Computed values

crystal	system	theory	remark	result
the aqueous cleavage of the Ge-H bond of Ge(SiH3)2F-H (a cluster model of SiGe) by OH⁻	3 further explicit waters, etchant at 1 mol/L, associative path	LC-ωPBE-D3(BJ)/SMD//B3LYP-D4	this method missed its lab check; ωB97M-V's barriers for Ge and SiGe are far above those from measured etch rates	activation free energy at 25 °C (largest rise from the reactants or any earlier minimum) 104.2 kJ/mol; base-10 logarithm of the per-bond Eyring rate in s⁻¹ at 25 °C and an etchant concentration of 1 mol L⁻¹ -5.5
the aqueous cleavage of the Si-O bond of SiF3-OSiF3 (a cluster model of SiO2) by water	3 further explicit waters, in pure water, associative path	r2SCAN-D4/SMD//B3LYP-D4	this method missed its lab check	effective activation Gibbs energy at 25 °C (maximum rise above the lowest preceding minimum, reactants and off-path minima included) 24.5 kJ/mol; log10 of the Eyring rate constant per bond (s⁻¹) in pure water at 25 °C 8.5
Si–O bond rupture in Si(OH)3-OH on reaction with NH3 in aqueous medium	3 additional explicit water molecules, 1 M etchant, associative pathway, not the lowest path found	ωB97M-V/SMD//B3LYP-D4	this method missed its lab check	activation free energy at 25 °C (largest rise from the reactants or any earlier minimum) 113.4 kJ/mol
aqueous cleavage of the Hf-O bond of Hf(OH)3-OAl(OH)2(H2O) (a cluster model of doped or mixed HfO2) by H3PO4	3 additional explicit water molecules, 1 M etchant, alternative to the lowest pathway found, incoming group binds to the metal first	LC-ωPBE-D3(BJ)/SMD//B3LYP-D4	this method missed its lab check; the metal has fewer neighbors than in many solids, so may react far more easily than its film; the metal may hold too few waters; ωB97M-V's barriers on metals are below measured ones; forms with a further bridge, which can be much lower, were left out	activation free energy at 25 °C (largest rise from the reactants or any earlier minimum) 61.7 kJ/mol
aqueous cleavage of the Hf-O bond of HfF3-OSi(OH)3 (a cluster model of a silicate of Hf) by water	hydrolysis in pure H₂O, 3 explicit waters in addition to the reactants	r2SCAN-D4/SMD//B3LYP-D4	this method missed its lab check; rough, as its top isn't a saddle; the metal has fewer neighbors than in many solids, so may react far more easily than its film; the metal may hold too few waters; ωB97M-V's barriers on metals are below measured ones; forms with a further bridge, which can be much lower, were left out	activation free energy at 25 °C (largest rise from the reactants or any earlier minimum) 63.3 kJ/mol; log10 of the Eyring rate constant per bond (s⁻¹) in pure water at 25 °C 1.7
Si–O bond cleavage in Si(OH)3-OSiH3 (a cluster model of SiO2) by NH3 in aqueous solution	3 extra explicit H2O, [etchant] = 1 M, associative pathway	r2SCAN-D4/SMD//B3LYP-D4	this method missed its lab check	activation free energy at 25 °C (largest rise from the reactants or any earlier minimum) 101.4 kJ/mol; base-10 logarithm of the per-bond Eyring rate in s⁻¹ at 25 °C and an etchant concentration of 1 mol L⁻¹ -5.0
Hf–O bond-breaking reaction in the etching of HfO2 by aqueous HF2⁻ with NH4⁺, modeled by the Hf(OH)3-OHf(OH)3 cluster	pathway via initial coordination of the entering group to the metal, an alternative to the lowest one located, 3 additional explicit waters, preassembled etchant at 1 mol/L	ωB97M-V/C-PCM//B3LYP-D4	this method missed its lab check; the metal has fewer neighbors than in many solids, so may react far more easily than its film; the metal may hold too few waters; ωB97M-V's barriers on metals are below measured ones; forms with a further bridge, which can be much lower, were left out	activation free energy at 25 °C (largest rise from the reactants or any earlier minimum) 110.0 kJ/mol
the aqueous cleavage of the Si-Si bond of SiH3-SiH3 (a cluster model of silicon) by H3PO4	3 further explicit waters, etchant at 1 mol/L, direct path with no adduct	r2SCAN-D4/SMD//B3LYP-D4	this method missed its lab check	activation free energy at 25 °C (largest rise from the reactants or any earlier minimum) 126.6 kJ/mol; base-10 logarithm of the per-bond Eyring rate in s⁻¹ at 25 °C and an etchant concentration of 1 mol L⁻¹ -9.4
H3O⁺-mediated Si–N hydrolysis in the SiN_x cluster model Si(NH2)(OH)2-NH2 in aqueous acid	3 extra explicit H2O, [etchant] = 1 M, associative pathway	r2SCAN-D4/SMD//B3LYP-D4	this method missed its lab check; ωB97M-V's Si-N barriers are far below those from measured etch rates	activation free energy at 25 °C (largest rise from the reactants or any earlier minimum) 31.7 kJ/mol; base-10 logarithm of the per-bond Eyring rate in s⁻¹ at 25 °C and an etchant concentration of 1 mol L⁻¹ 7.2
hydrolytic cleavage in water of the silicon–chlorine bond on a halogen-etched silicon surface modeled as a SiH2(SiH3)–Cl cluster	associative mechanism, in pure water, 3 extra water molecules treated explicitly	LC-ωPBE-D3(BJ)/SMD//B3LYP-D4	this method missed its lab check; rough, as its top isn't a saddle	activation free energy at 25 °C (largest rise from the reactants or any earlier minimum) 23.9 kJ/mol; log10 of the Eyring rate constant per bond (s⁻¹) in pure water at 25 °C 8.6
aqueous cleavage of the Si-H bond of Si(SiH3)(NH2)(OH)-H (a cluster model of silicon with nitrogen) by HF2⁻	3 additional explicit water molecules, 1 M etchant, associative pathway, not the lowest path found	ωB97M-V/C-PCM//B3LYP-D4	this method missed its lab check	activation free energy at 25 °C (largest rise from the reactants or any earlier minimum) 70.5 kJ/mol
aqueous cleavage of the Ga-O bond of Ga(OH)2(H2O)-OIn(OH)2(H2O) (a cluster model of an oxide of In, Ga, Zn or Sn, such as IGZO or ITO) by F⁻	3 additional explicit H₂O, etchant at 1 mol L⁻¹, path starting with binding of the new group at the metal center	LC-ωPBE-D3(BJ)/SMD//B3LYP-D4	this method missed its lab check; the metal has fewer neighbors than in many solids, so may react far more easily than its film; the metal may hold too few waters; ωB97M-V's barriers on metals are below measured ones; forms with a further bridge, which can be much lower, were left out	activation free energy at 25 °C (largest rise from the reactants or any earlier minimum) 29.9 kJ/mol; base-10 logarithm of the per-bond Eyring rate in s⁻¹ at 25 °C and an etchant concentration of 1 mol L⁻¹ 7.6
oxidative attack by aqueous H2O2 on the Ge–H bond of the Ge model cluster Ge(GeH3)2F-H	extra explicit H2O: 3, etchant: 1 mol/L, reaction type: multistep oxidation	ωB97M-V/C-PCM//B3LYP-D4	this method missed its lab check; probably too high, as this functional overestimates saddles with a long O-O bond; ωB97M-V's barriers for Ge and SiGe are far above those from measured etch rates	activation free energy at 25 °C (largest rise from the reactants or any earlier minimum) 153.2 kJ/mol; base-10 logarithm of the per-bond Eyring rate in s⁻¹ at 25 °C and an etchant concentration of 1 mol L⁻¹ -14.1
aqueous hydrolysis of the silicon–nitrogen bond by H2O in silicon nitride modeled as the Si(NH2)2(OH)-N(SiH3)2 cluster	alternative associative route rather than the lowest found, in neat water with 3 additional explicit waters	ωB97M-V/C-PCM//B3LYP-D4	this method missed its lab check; ωB97M-V's Si-N barriers are far below those from measured etch rates	activation free energy at 25 °C (largest rise from the reactants or any earlier minimum) 65.9 kJ/mol
cleavage of the Ge–Si bond by aqueous F⁻ in the Ge(SiH3)(OH)2-SiH3 cluster model of SiGe	1 further explicit water, etchant at 1 mol/L, associative path	ωB97M-V/SMD//B3LYP-D4	this method missed its lab check; with so few waters the separated reactants lie too high, so the etchant seems too reactive; ωB97M-V's barriers for Ge and SiGe are far above those from measured etch rates	activation free energy at 25 °C (largest rise from the reactants or any earlier minimum) 91.9 kJ/mol; base-10 logarithm of the per-bond Eyring rate in s⁻¹ at 25 °C and an etchant concentration of 1 mol L⁻¹ -3.3; Eyring log(k_2/M⁻¹ s⁻¹) per bond at 25 °C and infinite dilution -2.4
rupture of the silicon–silicon bond in a SiH(SiH3)2-SiH3 cluster representing silicon by HO2⁻ in aqueous medium without loss of the oxygen–oxygen bond	3 additional explicit water molecules, 1 M etchant, associative pathway, not the lowest path found	r2SCAN-D4/SMD//B3LYP-D4	this method missed its lab check	activation free energy at 25 °C (largest rise from the reactants or any earlier minimum) 77.9 kJ/mol
the aqueous oxidation of the Ge-H bond of Ge(GeH3)2F-H (a cluster model of germanium) by HO2⁻	3 further explicit waters, etchant at 1 mol/L, multistep oxidation	PBE0-D3(BJ)/SMD//B3LYP-D4	this method missed its lab check; ωB97M-V's barriers for Ge and SiGe are far above those from measured etch rates	activation free energy at 25 °C (largest rise from the reactants or any earlier minimum) 96.5 kJ/mol; base-10 logarithm of the per-bond Eyring rate in s⁻¹ at 25 °C and an etchant concentration of 1 mol L⁻¹ -4.1
cleavage of the Zr–O bond by aqueous F⁻ in the ZrF3-OZr(OH)3 cluster model of ZrO2	3 additional explicit H₂O, etchant at 1 mol L⁻¹, path starting with binding of the new group at the metal center	r2SCAN-D4/SMD//B3LYP-D4	this method missed its lab check; the metal has fewer neighbors than in many solids, so may react far more easily than its film; the metal may hold too few waters; ωB97M-V's barriers on metals are below measured ones; forms with a further bridge, which can be much lower, were left out	activation free energy at 25 °C (largest rise from the reactants or any earlier minimum) 64.2 kJ/mol; base-10 logarithm of the per-bond Eyring rate in s⁻¹ at 25 °C and an etchant concentration of 1 mol L⁻¹ 1.6
Ga–Sb bond cleavage in GaCl2(H2O)-SbH2 (a cluster model of GaSb) by HBr in aqueous solution	with 3 additional explicit waters, etchant as a preformed complex at 1 M, direct adduct-free alternative to the lowest pathway located	ωB97M-V/SMD//B3LYP-D4	this method missed its lab check; a structure keeps a stray imaginary mode; the vibrations don't confirm a saddle; the metal has fewer neighbors than in many solids, so may react far more easily than its film; the metal may hold too few waters; ωB97M-V's barriers on metals are below measured ones	activation free energy at 25 °C (largest rise from the reactants or any earlier minimum) 78.0 kJ/mol
the aqueous cleavage of the Si-N bond of Si(NHSiH3)2(OH)-NHSiH3 (a cluster model of silicon nitride) by HF with HCl	3 further explicit waters, etchant at 1 mol/L, its parts already together, an alternative to the lowest path found, associative path	PBE0-D3(BJ)/SMD//B3LYP-D4	this method missed its lab check; ωB97M-V's Si-N barriers are far below those from measured etch rates	activation free energy at 25 °C (largest rise from the reactants or any earlier minimum) 40.5 kJ/mol
aqueous cleavage of the Si-O bond of Si(OSiH3)2(OH)-OSiH3 (a cluster model of SiO2) by water (helped by acetic acid)	3 additional explicit water molecules, 1 M etchant, associative pathway, not the lowest path found	ωB97M-V/C-PCM//B3LYP-D4	this method missed its lab check	activation free energy at 25 °C (largest rise from the reactants or any earlier minimum) 93.6 kJ/mol
the aqueous cleavage of the Ga-N bond of Ga(OH)2(H2O)-NHGa(OH)2(H2O) (a cluster model of GaN) by NH3	3 further explicit waters, etchant at 1 mol/L, a path on which the metal first binds the new group	ωB97M-V/SMD//B3LYP-D4	this method missed its lab check; the metal has fewer neighbors than in many solids, so may react far more easily than its film; the metal may hold too few waters; ωB97M-V's barriers on metals are below measured ones; forms with a further bridge, which can be much lower, were left out	activation free energy at 25 °C (largest rise from the reactants or any earlier minimum) 57.0 kJ/mol; base-10 logarithm of the per-bond Eyring rate in s⁻¹ at 25 °C and an etchant concentration of 1 mol L⁻¹ 2.8
Si–Si bond breaking by HF attack on SiH2(OH)-SiH2SiH3 in water (cluster model for Si)	3 additional explicit water molecules, 1 M etchant, associative pathway, not the lowest path found	ωB97M-V/SMD//B3LYP-D4	this method missed its lab check	activation free energy at 25 °C (largest rise from the reactants or any earlier minimum) 76.8 kJ/mol
splitting of Si(CH3)2(OH)–OH (a cluster mimicking low-k organosilica) at the Si–O bond by HF under aqueous conditions	3 extra explicit H2O, [etchant] = 1 M, associative pathway	ωB97M-V/SMD//B3LYP-D4	this method missed its lab check	activation free energy at 25 °C (largest rise from the reactants or any earlier minimum) 86.9 kJ/mol; base-10 logarithm of the per-bond Eyring rate in s⁻¹ at 25 °C and an etchant concentration of 1 mol L⁻¹ -2.4; Eyring log(k_2/M⁻¹ s⁻¹) per bond at 25 °C and infinite dilution -2.4